La4 O16 Si1 V3 (No. 1) by r2SCAN+U → average volume per atom 14 Å3/atom
Cd1 Sc1 Te4 Y1 (No. 74) by r2SCAN+rVV10 → average volume per atom 33 Å3/atom
Mg10Ga2O13 (P-1), no spin by r2SCAN → average volume per atom 10 Å3/atom
Ce2 Hf1 O5 (No. 62) by r2SCAN → average volume per atom 16 Å3/atom
GaAl3Sb2As2 (Pmn21) by r2SCAN+rVV10 → average volume per atom 26 Å3/atom
As1 Zr2 (No. 139) by r2SCAN+rVV10 → average volume per atom 20 Å3/atom
B2 Ge1 O4 (No. 148) by r2SCAN → average volume per atom 11 Å3/atom
N2 W1 Zn1 (No. 186) by r2SCAN → average volume per atom 10 Å3/atom
AlSF (P3m1) by r2SCAN → average volume per atom 19 Å3/atom
La31 O32 S16 Se8 Sn1 (No. 8) by r2SCAN → average volume per atom 21 Å3/atom
Fe2Ag3B (P-3m1) by r2SCAN → average volume per atom 14 Å3/atom
Al1 Pt2 Ti1 (No. 194) by r2SCAN → average volume per atom 16 Å3/atom